Computed values

## Hf₂WAu (Cmmm)
DFT-HSE06 results
theoretical electronic band gap: 0.00 eV

## GeSb₂STe₃ (R3m)
mBEEF results
theoretical electronic band gap: 0.25 eV

## Sc2InYN4 (P2/m)
DD-r2SCANH results
theoretical electronic band gap: 1.95 eV

## SnSiO4 (I41/a)
HISS results
theoretical electronic band gap: 5.12 eV

## Nb₂Mo₂CN₃ (P3m1)
DFT-PBEsol results
theoretical electronic band gap: 0.00 eV

## SiGe (Amm2), keeping the SiSn lattice
DFT (LDA) results
theoretical electronic band gap: 0.00 eV
expt.: Si0.5Ge0.5 (alloy, amorphous): optical gap = 1.45 eV (film, hydrogenated a-Si,Ge:H, about 50 at.% Ge, glow discharge, Tauc plot)

## MgZnSeTe (R3m), +0.8% biaxial strain in the (0001) plane
DSH results
theoretical electronic band gap: 2.86 eV

## Ga₄Al₃P₃Sb₄ (R3m), [0001]–[11̄00] shear strain: +6.75%
HISS results
theoretical electronic band gap: 0.47 eV